First-principles data

Compound, Space group, Theory, Result
BaPdAuBi2, "P21/m, No. 11", r²SCAN+rVV10, number of 5p electrons per barium atom in filled states 6.0; occupied Ba 5p band center relative to the Fermi level -13.82 eV; number of 4d electrons per palladium atom in filled states 9.4; occupied Pd 4d band center relative to the Fermi level -3.08 eV; number of 5d electrons per gold atom in filled states 9.7; occupied Au 5d band center relative to the Fermi level -4.51 eV
Ti8MnGa2, "Immm, No. 71", r2SCAN, number of 3d electrons per titanium atom in filled states 2.9; occupied Ti 3d band center relative to the Fermi level -1.45 eV; number of 3d electrons per manganese atom in filled states 6.0; occupied Mn 3d band center relative to the Fermi level -2.03 eV; number of 4s electrons per gallium atom in filled states 1.2; occupied Ga 4s band center relative to the Fermi level -6.92 eV
La4PdZn, "F-43m, No. 216", r2SCAN, number of 5d electrons per lanthanum atom in filled states 2.3; occupied La 5d band center relative to the Fermi level -1.32 eV; number of 4f electrons per lanthanum atom in filled states 0.1; occupied La 4f band center relative to the Fermi level -1.33 eV; number of 4d electrons per palladium atom in filled states 9.1; occupied Pd 4d band center relative to the Fermi level -3.76 eV
Ca2CuAu3Zn4, "P-4m2, No. 115", r2SCAN, number of 3d electrons per copper atom in filled states 9.8; occupied Cu 3d band center relative to the Fermi level -2.83 eV; number of 5d electrons per gold atom in filled states 9.8; occupied Au 5d band center relative to the Fermi level -5.04 eV; number of 3d electrons per zinc atom in filled states 10; occupied Zn 3d band center relative to the Fermi level -7.56 eV
Ca4MnF10, R-3m, r²SCAN+U, number of 3d electrons per manganese atom in filled states 5.1; centre of gravity of the occupied Mn 3d states with respect to the top of the valence band -1.29 eV; number of 2p electrons per fluorine atom in filled states 5.8; centre of gravity of the occupied F 2p states with respect to the top of the valence band -3.39 eV
Ba10N5IBr4, "R-3m, No. 166", r²SCAN+rVV10, number of 5p electrons per barium atom in filled states 6.0; centre of gravity of the occupied Ba 5p states with respect to the top of the valence band -12.65 eV; number of 2p electrons per nitrogen atom in filled states 4.8; centre of gravity of the occupied N 2p states with respect to the top of the valence band -0.51 eV; number of 5p electrons per iodine atom in filled states 5.7; centre of gravity of the occupied I 5p states with respect to the top of the valence band -3.32 eV
Eu2AgGa7, "P-4m2, No. 115", r2SCAN, number of 5d electrons per europium atom in filled states 1.7; occupied Eu 5d band center relative to the Fermi level -3.16 eV; number of 4f electrons per europium atom in filled states 6.8; occupied Eu 4f band center relative to the Fermi level -0.37 eV; number of 4d electrons per silver atom in filled states 9.7; occupied Ag 4d band center relative to the Fermi level -5.33 eV
CsRb2TlBi2, "Ibam, No. 72", r²SCAN+rVV10, number of 5p electrons per cesium atom in filled states 6.0; centre of gravity of the occupied Cs 5p states with respect to the top of the valence band -9.90 eV; number of 4p electrons per rubidium atom in filled states 6.0; centre of gravity of the occupied Rb 4p states with respect to the top of the valence band -12.22 eV; number of 6s electrons per thallium atom in filled states 1.4; centre of gravity of the occupied Tl 6s states with respect to the top of the valence band -5.92 eV